Simulation summary

* amorphous SiO2 with 4.1 OH per nm², band of the bend of OH bonded to Hf and Si (mixed with the Si-O stretch of O bonded to Hf and Si; the higher in wavenumber of 2 such; one mode per cell) at the reacting site after the step (O)2HfCl2* + H2O → (O)2HfCl(OH)* + HCl (earlier: HfCl4 binds at O-H and loses Cl as HCl, then the grafted group loses Cl as HCl to another O-H), 1.5 nm² cell: r2SCAN+rVV10 (remark: such values missed their lab check in r2SCAN+rVV10; one small patch, and a learned potential made the glass; the product may have lower forms) harmonic wavenumber 1014 cm-1
* the third transition state in the aqueous cleavage of the Si-N bond of Si(NHSiH3)F2-NHSiH3 (a cluster model of silicon nitride) by H2PO4⁻, 3 further explicit waters, etchant at 1 mol/L, associative path; at this point: Si-N breaks: B3LYP-D4/C-PCM Si-N distance (bond to the leaving group) 2.712 Å, magnitude of the imaginary frequency 73 cm-1
* Sn-substituted Hf$_{0.5}$Zr$_{0.5}$O$_2$ (monoclinic, P21/c) with a Sn cation fraction of 6.25%, epitaxially strained to the (001) plane of the polar phase at +2% biaxial strain, in its own lowest-energy orientation, single Hf$_{15}$Zr$_{15}$Sn$_2$O$_{64}$ SQS: DFT (r2SCAN) (remark: not checked against measurements) energy relative to the polar Pca21 film -79.5 meV per formula unit
* gaseous SnMe(NMe2)2, name: bis(dimethylamido)(methyl)tin: binary-encounter-Bethe (BEB) theory on G0W0 levels//ωB97X-D3(BJ) (remark: not checked against measurements) electron energy at the peak of the ionization cross section 68 eV
* H diffusion along the Σ3(111)[1$\bar{1}$0] symmetric tilt GB in fcc Al: RPBE (remark: the same calculation in r2SCAN missed its lab check) migration barrier of the interstitial H (along [1-10]) 0.18 eV, migration barrier of the interstitial H (along [11-2]) 0.18 eV
* a single Bi adatom at a close-packed step of Ta(110): transition-state theory on PBEsol (remark: the same calculation in r2SCAN+rVV10 missed its lab check on barriers) rate per path of descending the step by a hop (25 °C) 0.0013 s⁻¹, rate per path of descending the step by a hop (100 °C) 1.4 s⁻¹, rate per path of descending the step by a hop (250 °C) 3800 s⁻¹, rate per path of descending the step by a hop (400 °C) 310000 s⁻¹
* clean RuAl(110) surface, C atom (bonded to 2 C, and to Ru of the surface) of intact adsorbed dicobalt hexacarbonyl tert-butylacetylene, adsorbate coverage of 1.00 per nm²: RPBE ΔSCF on r2SCAN+rVV10 geometries (remark: its lab check passed, but had no case like this; partly dissociated, with a bond stretched by over 18%; at best metastable, as a reacted form is lower) core-level C 1s binding energy (from the Fermi level, calibrated to one measured line) 283.75 eV
* wurtzite ZnO with Na on 4.17% of the cation sites and compensating vacancies on 2.08% of the O sites, stress-free, one quasi-random Zn46Na2O47 cell, uniform polarization reversal through the layered hexagonal structure: DFT (r2SCAN) (remark: not checked against measurements) switching barrier 94.1 meV per formula unit, energy of the reversed state relative to the start, with the dopants left in place 1.0 meV per formula unit, spontaneous polarization (half the charge switched along c) 80.7 μC/cm²
* HZO (Pc, no. 7), Rh$_{\mathrm{Hf}}$ defect, N↑ − N↓ equivalent to 1 μB at q = -4 and 0 μB at q = -5, higher-lying local minimum at q = -4: hybrid DFT (HSE06) (remark: it has rearranged away from the named sites; one charge is never the lowest (negative U); the host also self-traps holes; such energies were too low in their lab check) vertical emission energy if radiative (hole capture at charge -5) 3.46 eV
* the reaction Co(tmeda)Cl2* + Si* → Co(tmeda)Cl* + SiCl* on Si-terminated CoSi2(111), tmeda: tetramethylethylenediamine: r2SCAN+rVV10//rev-vdW-DF2 (remark: this method puts whole depositions too far uphill) reaction energy (each species adsorbed separately) -0.49 eV
* diamond cubic silicon (Fd$\bar{3}$m, no. 227), Li$_{\mathrm{i}}$-Au$_{\mathrm{Si}}$ pair, global-minimum configuration found for each charge state: DFT (r2SCAN) (remark: the spin is unsure) relaxation volume (charge +1, Fermi level at the valence band top) 9.6 Å³, relaxation volume (charge +1, Fermi level at the conduction band bottom) 6.8 Å³, slope of the formation energy with tensile biaxial strain in the (001) plane (charge +1, Fermi level at the valence band top) -74 meV/%, slope of the formation energy with tensile strain under uniaxial stress along [110] (charge +1, Fermi level at the valence band top, minimum over orientations) -36 meV/%, slope of the formation energy with tensile strain under uniaxial stress along [110] (charge +1, Fermi level at the valence band top, maximum over orientations) -33 meV/%
* amorphous indium-zinc oxide (2:1 In:Zn), Zn atom (bonded to 3 O; to 4 O without the defect; 2.73 Å from the defect) at an O vacancy holding one H (charge +1; as H on metal; the missing O was bonded to 3 In and 1 Zn; nearest metals In at 2.3 Å, In at 2.4 Å, In at 2.4 Å, Zn at 2.7 Å and In at 2.9 Å): DFT (r2SCAN) (remark: not checked against measurements; a learned potential made the glass; the structure isn't a minimum in HSE06; includes a lasting rearrangement of the glass; without the cell's charged background, about 0.2 eV higher per unit of positive charge; with the core hole its sign may differ) initial-state Zn 1s binding-energy shift (relative to its element's mean in the defect-free film) 0.58 eV, initial-state Zn 1s binding-energy shift (relative to the same atom without the defect) -0.03 eV
* aqueous Ge–O bond hydrolysis in the SiGe oxide cluster model Ge(OH)$_3$-OSiH$_3$, etchant at 1 mol/L, no additional explicit waters, direct adduct-free path: PBE0-D3(BJ)/SMD//B3LYP-D4 (remark: this method missed its lab check) Gibbs energy of the reactant complex relative to the separated reactants (25 °C) 9.1 kJ/mol, Gibbs energy of the transition state relative to the separated reactants (Ge-O forms, Ge-O breaks and H transfer, 25 °C) 103.0 kJ/mol, Gibbs energy of the product complex relative to the separated reactants (25 °C) 21.9 kJ/mol
* surface reaction Al(iPr-amd)(C$_2$H$_5$)(a) → Al(C$_2$H$_5$)(a) + iPr-amd(a) on a slab of Al-terminated NiAl(100), iPr-amd: N,N'-diisopropylacetamidinate: harmonic transition-state theory on r2SCAN+rVV10//rev-vdW-DF2 (remark: the same calculation in rev-vdW-DF2 missed its lab check on barriers; DFT didn't follow the whole path) log10 of the forward rate constant in s⁻¹ (200 °C) 2.3, log10 of the forward rate constant in s⁻¹ (300 °C) 4.2, log10 of the forward rate constant in s⁻¹ (400 °C) 5.6, log10 of the backward rate constant in s⁻¹ (300 °C, per site at unit coverages) -1.3
* an extra F atom in amorphous TaC, in one cell, at the most stable site, with nearby atoms Ta 2.12, Ta 2.15, Ta 2.63 Å away: DFT (r2SCAN) (remark: a most stable site has a host atom moved to another place, and a lower one may have been missed; a learned potential made the glass) vibrational frequency of F in the fixed host (lowest of three modes) 156 cm⁻¹, vibrational frequency of F in the fixed host (middle of three modes) 221 cm⁻¹, vibrational frequency of F in the fixed host (highest of three modes) 465 cm⁻¹
* x = 1.5 composition of a-SiOₓ modeled by Si$_{44}$O$_{66}$, one Ar atom, lowest-energy site in one cell, centered 3.01 Å from the nearest atom of the pristine glass, shortest contact Ar–O 3.06 Å: r2SCAN on r2SCAN+rVV10 geometries (remark: not checked against measurements; the glass is a bond-switching model) solution energy (from the free gas, negative if bound) -0.04 eV
* Mg_1 on Pt(100): transition-state theory on PBEsol with r2SCAN+rVV10's prefactor (remark: the same calculation in r2SCAN+rVV10 missed its lab check on barriers) rate per path of hopping in the easiest direction (25 °C) 0.72 s⁻¹, rate per path of hopping in the easiest direction (100 °C) 280 s⁻¹, rate per path of hopping in the easiest direction (250 °C) 250000 s⁻¹, rate per path of hopping in the easiest direction (400 °C) 1.1e+07 s⁻¹
* gaseous SiH2(OMe)2, name: dimethoxysilane: G0W0@ωB97X-D3(BJ)//ωB97X-D3(BJ) (remark: not checked against measurements) binding energy of occupied level 12 (counted from the highest, with levels of like energy grouped) 22.8 eV, binding energy of occupied level 13 (counted from the highest, with levels of like energy grouped) 31.4 eV
* amorphous indium-zinc oxide (1:1 In:Zn), O atom (bonded to 4 In; 3.30 Å from the defect) at an O vacancy (charge 0; the missing O was bonded to 3 In and 1 Zn; nearest metals Zn at 1.6 Å, In at 2.0 Å, In at 2.0 Å, In at 2.9 Å and In at 3.1 Å): HSE06 on r2SCAN geometries (remark: such values missed their lab check; a learned potential made the glass) quadrupole coupling C_Q of ¹⁷O -3.38 MHz
* gaseous ZrF4, name: zirconium tetrafluoride: binary-encounter-Bethe (BEB) theory on G0W0 levels//ωB97X-D3(BJ) (remark: not checked against measurements) peak total electron-impact ionization cross section 8.35 Å², electron energy at the peak of the ionization cross section 115 eV
* reaction hfac* → CF3C(O)CC(CF3)O* + H* on Al/Cu-terminated θ-CuAl2(101), hfac: hexafluoroacetylacetonate: RPBE//rev-vdW-DF2 (remark: not checked against measurements; the surface itself rearranges) reaction energy (each species adsorbed separately) 0.41 eV
* N substituting for O near the a-HfO$_2$/a-InGa$_3$Zn$_2$O$_8$ interface, mixed Hf/Zn coordination (3 Hf, 1 Zn), 1.9 Å inside a-HfO$_2$ from interface 1: hybrid DFT (HSE06) (remark: one site in one model; this method missed its lab check) isotropic N-14 hyperfine coupling of the atom with the most spin (charge state +2) 30.0 MHz
* wurtzite-phase ZnO(10$\bar{1}$0) carrying 3.0 terminal OH/nm², 3.0 bridging OH/nm² and 3.0 H$_2$O/nm², reaction O-H* + Ti(OiPr)4 → O-Ti(OiPr)3* + iPrOH (first ligand exchange), 1.34 nm² slab cell: r2SCAN+rVV10 length of the new Ti-O bond in the product 1.88 Å
* the gas-phase ion-pair formation e⁻ + SeMe(tBu) → Se(tBu)⁻ + CH3⁺ + e⁻: r2SCAN-D4//ωB97X-D3(BJ) (remark: not checked against measurements) thermochemical threshold energy at 0 K 10.76 eV
* amorphous indium-gallium oxide (1:1 In:Ga), Ga atom (with a share of the trapped electrons; neighbours O at 1.89, 1.91, 2.06 and 2.08 Å; nearest metal In at 2.75 Å; 1.75 Å from the defect) at an O vacancy (charge 0; the missing O was bonded to 1 In and 2 Ga; nearest metals In at 1.5 Å, Ga at 1.8 Å, Ga at 2.5 Å, Ga at 3.0 Å and Ga at 3.6 Å): r2SCAN ΔSCF (remark: not checked against measurements; a learned potential made the glass) core-level Ga 2p binding-energy shift (relative to its element's mean in the defect-free film) -0.32 eV
* SnS-type Janus monolayer Si$_2$STe having Si–S atoms on the top face and Si–Te atoms on the bottom face, clamped-lattice coherent switching, path coordinate s taken over all atoms: r2SCAN+rVV10 (remark: not checked against measurements; the gap closes away from the polar form, so it's sensitive to the k-mesh) energy relative to the start at s = 2.81 Å 335.1 meV per 4-atom cell, energy relative to the start at s = 3.22 Å 348.0 meV per 4-atom cell, energy relative to the start at s = 3.56 Å 315.2 meV per 4-atom cell, energy relative to the start at s = 3.92 Å 420.1 meV per 4-atom cell, energy relative to the start at s = 4.31 Å 540.7 meV per 4-atom cell, energy relative to the start at s = 4.85 Å 206.6 meV per 4-atom cell
* molybdenum monocarbide (P$\bar{6}$m2, no. 187), vacancy-mediated migration of Cd, replacing carbon, with a carbon-site vacancy as its partner: RPBE on r2SCAN geometries (remark: the same calculation in r2SCAN missed its lab check; an upper bound) activation energy of diffusion at a fixed vacancy concentration 1.78 eV
* ZrO$_2$ (polar orthorhombic Pca2₁) doped with Er on 6.25% of the cation sublattice and charge-balanced by vacancies on 1.56% of O sites, (111) thin film, in-plane biaxial strain +2%, one Zr$_{30}$Er$_2$O$_{63}$ quasirandom supercell, homogeneous ferroelectric switching along the polar/spacer layer-exchange path: HSE06 on r2SCAN+rVV10 geometries (remark: not checked against measurements) switching barrier 14.3 meV per formula unit
* amorphous indium-zinc oxide (1:2 In:Zn), Zn atom (bonded to 4 O; 3.19 Å from the defect) at an O vacancy (charge 0; the missing O was bonded to 2 In and 2 Zn; nearest metals Zn at 1.5 Å, Zn at 1.6 Å, In at 2.3 Å, In at 2.6 Å and Zn at 2.9 Å): HSE06 on r2SCAN geometries (remark: such values missed their lab check; a learned potential made the glass) quadrupole coupling C_Q of ⁶⁷Zn 27.6 MHz
* TS2 for H$_3$O⁺-promoted hydrolytic cleavage of the Si–O bond of Si(OSiH$_3$)(OH)$_2$–OSiH$_3$, a cluster model of SiO$_2$, in water, 4 further explicit waters, etchant at 1 mol/L, associative path; at this point: H transfer: B3LYP-D4/C-PCM Si-O distance (bond to the leaving group) 1.647 Å, magnitude of the imaginary frequency 457 cm-1
* gaseous NiCl2(tmeda), name: dichloro(tetramethylethylenediamine)nickel: binary-encounter-Bethe (BEB) theory on G0W0 levels//ωB97X-D3(BJ) (remark: not checked against measurements) total electron-impact ionization cross section at 10 eV 0.164 Å², total electron-impact ionization cross section at 12 eV 1.53 Å², total electron-impact ionization cross section at 15 eV 4.51 Å², total electron-impact ionization cross section at 20 eV 10.8 Å², total electron-impact ionization cross section at 30 eV 20.6 Å², total electron-impact ionization cross section at 50 eV 29.3 Å²
* vanadium disilicide (P6$_2$22, no. 180), substrate-free layer, 1.05 nm thick, parallel to the (0001) plane, 5-layer slab: RPBE on rescaled r2SCAN geometries density of states at the Fermi level 0.576 states/(eV atom)